{"compound": "amorphous SiO2 with 4.1 OH per nm²", "system": "reaction O-H* + Ti(NMe2)4 → O-Ti(NMe2)3* + HNMe2 (Ti(NMe2)4 = tetrakis(dimethylamido)titanium) at a full inhibitor layer of bis(dimethylamino)dimethylsilane (bound by SiMe2(NMe2)2 + H* → SiC4H12N* + C2H7N; 2.1 per nm²), 1.45 nm² cell, gas at 10 Pa", "method": "transition-state theory on rev-vdW-DF2//r2SCAN+rVV10", "remark": "not checked against measurements; an unconfirmed saddle; one patch of a glass that a learned potential made; the slab has a lower form; with estimated vibrations", "Arrhenius activation energy of the reaction from the adsorbed state (250 °C) [eV]": 0.64, "log10 of the rate constant of the reaction from the adsorbed state in s⁻¹ (250 °C)": 5.1, "log10 of the reverse rate constant in s⁻¹ (250 °C)": 11.8, "log10 of the reaction probability per collision (250 °C)": -8.7}
{"compound": "amorphous Si₃N₄ with surface densities of 4.3 NH₂ and 4.3 NH per nm²", "system": "reaction N-H* + Ru(EtCp)2 → N-Ru(EtCp)* + EtCpH (Ru(EtCp)2 = bis(ethylcyclopentadienyl)ruthenium) at a full inhibitor layer of acetic acid (bound by AcOH + NH2* → C2H3O2* + NH3; 4.3 per nm²), 1.16 nm² cell, gas at 10 Pa", "method": "transition-state theory on r2SCAN+rVV10", "remark": "not checked against measurements; a spectator ligand has slipped on or left its metal; its edge-sharing tetrahedra may be unusually reactive; one patch of a glass that a learned potential made; the slab has a lower form; with estimated vibrations", "Arrhenius activation energy of the reaction from the adsorbed state (250 °C) [eV]": 2.94, "log10 of the prefactor of the reaction from the adsorbed state in s⁻¹ (250 °C)": 12.9, "log10 of the rate constant of the reaction from the adsorbed state in s⁻¹ (250 °C)": -15.4, "log10 of the reverse rate constant in s⁻¹ (250 °C)": 6.6, "log10 of the reaction probability per collision (250 °C)": -26.5}